First-principles data

Within HISS, an O₂Si-back-bonded Si dangling bond near the SiO₂/Si(110) interface (1.4 Å into the amorphous SiO2 from interface 1, total charge 0, reaction: Si-Cl + H2O → Si-OH + HCl) (remark: one path at one site in one model; not checked against measurements) is found to have a reaction energy ΔE_r (E_FS − E_IS) of -0.01 eV.
Within HSE, an As dangling bond (backed by one As, one Ga and one In) near the interface of Al2O3 on As-terminated In0.5Ga0.5As(001) (1.4 Å into the In0.5Ga0.5As from interface 2, the lower As-terminated (001) face of In0.5Ga0.5As against Al2O3, total charge 0, reaction: among the atoms of As-H + HCl, a step that breaks As-H, As-H and Ga-As and forms As-As and H-H) (remark: one path at one site in one model; not checked against measurements) is found to have a reaction energy ΔE_r (E_FS − E_IS) of 1.06 eV.
a normal Si–O bond near the SiO₂/SiC interface on the polar faces of the 4H polytype (1.7 Å into the amorphous SiO2 from interface 1, the Si face, (0001), of 4H-SiC against SiO2, total charge 0, reaction: among the atoms of Si-O + HF, a step that breaks F-H and forms Si-F and O-H) was studied in r2SCAN+rVV10 (remark: one path at one site in one model; not checked against measurements), where its reaction energy ΔE_r (E_FS − E_IS) equals 0.90 eV.
Within r²SCAN, an O vacancy near the monoclinic-HfO₂(001)/amorphous-SiO₂ interface (0.5 Å into the monoclinic HfO2 from interface 2, total charge +2, reaction: H in the O vacancy + H on a nearby anion → the vacancy + H2) (remark: one path at one site in one model; an end point may not be fully relaxed; the path dips below its start; not checked against measurements) is found to have a reaction energy ΔE_r (E_FS − E_IS) of -0.58 eV.
Within HSE, an O vacancy near the interface of amorphous SiO2 on amorphous InGaZnO4 (model 2) (1.8 Å into the amorphous SiO2 from interface 1, total charge 0, reaction: among the atoms of Si-Si + NH3, a step that breaks Si-H and N-H and forms Si-H and N-H) (remark: one path at one site in one model; only one step of a longer route, starting from an intermediate; not checked against measurements) is found to have a reaction energy ΔE_r (E_FS − E_IS) of 0.00 eV.
Within HISS, a regular Hf-O bond near the o-Hf₀.₅Zr₀.₅O₂(100)/a-Al₂O₃ interface (0.0 Å into the amorphous Al2O3 from interface 1, total charge 0, reaction: among the atoms of Hf-O + H2, a step that breaks Hf-O and H-H and forms Zr-H, Al-H and O-H) (remark: one path at one site in one model; not checked against measurements) is found to have a reaction energy ΔE_r (E_FS − E_IS) of 0.56 eV.
a Ga DB backed by three N atoms near the interface of SiO₂ with the polar faces of Al₀.₂₅Ga₀.₇₅N (0.6 Å into the Al0.25Ga0.75N from interface 1, the metal face, (0001), of Al0.25Ga0.75N against SiO2, total charge 0, reaction: among the atoms of Ga• + H2S, a step that breaks Ga-O and S-H and forms Al-S, Ga-O and O-H) was studied in LC-ωPBE (remark: one path at one site in one model; not checked against measurements), where its reaction energy ΔE_r (E_FS − E_IS) equals -0.06 eV.
Within HSE, a Ga DB backed by three N atoms near the interface of SiO₂ with the polar faces of GaN (0.7 Å into the GaN from interface 1, the Ga face, (0001), of GaN against SiO2, total charge 0, reaction: Ga• + HCl → Ga-Cl + H) (remark: one path at one site in one model; the released atom ends up bonded, not free; an end point may not be fully relaxed; the path dips below its start; not checked against measurements) is found to have a reaction energy ΔE_r (E_FS − E_IS) of 0.52 eV.